Within r2SCAN, Ni₂₀Al₃B₆ (Fm3̄m) (remark: metallic, and in good metals electrons carry most of the heat) is found to have a B/G of 2.40, a compressional wave velocity of 6.88 km/s, a transverse acoustic velocity of 3.56 km/s, an average sound velocity of 3.99 km/s, a TD of 558 K and a minimal lattice thermal conductivity (k_min) of 1.7 W/(m K).